{"formula": "orthorhombic Li2CuZnF8", "sg": "Cmmm, orthorhombic", "xc": "r2SCAN", "nearest neighbours (Cu–F) [Å]": 1.82, "nearest neighbours (Zn–F) [Å]": 1.86, "nearest neighbours (Li–F) [Å]": 1.96}
{"formula": "NiRh2Pd2", "sg": "P-3m1", "xc": "r2SCAN + SOC", "magnetic anisotropy constant [MJ/m³]": 1.97, "magnetic anisotropy energy [meV per magnetic atom]": 0.29, "magnetic anisotropy field [T]": 7.7, "magnetic hardness parameter": 2.44, "bound on the energy product [kJ/m³]": 83, "spin magnetisation [T]": 0.64}
{"formula": "monoclinic La2AuIn2", "sg": "C2/m, monoclinic", "xc": "r2SCAN", "volume [Å³/atom]": 28.6}
{"formula": "monoclinic La4CuAl", "sg": "P21/m, monoclinic", "xc": "r2SCAN", "states at the Fermi level [per eV per atom]": 0.95}
{"formula": "monoclinic C2H3KN4O4", "sg": "P21/c, monoclinic", "xc": "r2SCAN+rVV10", "electron effective mass [m_e]": 20.00}
{"formula": "tetragonal LaSc4In5", "sg": "P4/mmm, tetragonal", "xc": "r2SCAN", "width of hyperbolic range [eV]": 0.00, "mean interband ε2 from 800 to 2500 nm": 42}
{"formula": "tetragonal URh2B2C", "sg": "I4/mmm, tetragonal", "xc": "r2SCAN", "plasma frequency [eV]": 2.99, "rms Fermi velocity [×10⁵ m/s]": 4.05, "resistivity times mean free path [×10⁻¹⁶ Ω m²]": 23.8, "lowest plasma frequency [eV]": 2.88, "highest plasma frequency [eV]": 3.20, "resistivity times mean free path along best axis [×10⁻¹⁶ Ω m²]": 22.8}
{"formula": "rhombohedral RbTl2VCl6", "sg": "R-3, rhombohedral", "xc": "r2SCAN+U+rVV10 shifted to the HSE06 gap", "refractive index at 589 nm (across c)": 1.89, "refractive index at 589 nm (along c)": 1.91}